First-principles data

crystal; space group; case; functional; remark; result
In3AlAs4; R-3m; point defect Al_As^0 (next to 6 In), supercell size: 32 atoms, reference: pure elements; LDA; doubtful: it includes the strain energy of another functional's geometry; formation energy 0.65 eV
Ba4ZnAl; P4/mmm; -; TM; -; density of states within about 0.4 eV of the Fermi level 0.991 states/eV per atom
VRh2; -; (100) surface slab, t ≈ 10 Å, outermost Rh atoms replaced with Ni; HSE06; -; calculated band gap 0.00 eV
Cu2InGa3Te8; F222; -; PBEsol; -; formation energy -0.18 eV/atom
Sr3Au2Ga4; C2/m; -; r²SCAN+SOC; -; density of states within about 0.2 eV of the Fermi level 0.471 states/eV per atom
Sc7BiTe2Se2; P1; two solute atoms near each other; optB86b-vdW; doubtful: it includes the strain energy of another functional's geometry; interaction energy of the pair (negative for attraction) -0.852 eV
Heusler HfNi2Al; -; (110) surface plane, 4.3 Å thick film; HSE06; doubtful: it includes the strain energy of another functional's geometry; surface energy 1.81 J/m2
MoB; I41/amd; (100) surface, 7.8 Å film; HSE06; -; density of states within about 0.2 eV of the Fermi level 0.506 states/eV per atom
Pt4Mg5Ga; C2/m; -; r²SCAN; -; "mean distance from Mg to its 6 nearest neighbours 2.763 Å; mean distance from Ga to its 6 nearest neighbours 2.613 Å"
TiMoSiGe; Pmm2; point defect Bi_Ge, 1 of 8 replaced; r²SCAN+SOC; -; density of states within about 0.4 eV of the Fermi level 0.606 states/eV per atom
W2Mo13; P-1; -; MACE-MPA-0 (machine-learned potential); without LO-TO splitting; highest zone-center phonon 241 cm-1
RbNa2Au3Sb2; R-3m; -; SOGGA11; -; bulk modulus 23 GPa